Computed values

interstitial Fe in amorphous Al2O3, charge +3, Fermi level at mid-gap, mean over cells' lowest sites / r2SCAN+rVV10 on r2SCAN geometries (remark: not checked against measurements; a learned potential made the glass; the glass settled further in some cells) / E_sol (ref. bulk Fe): 2.44 eV / solution energy with a gas-phase Fe atom as reference: -2.44 eV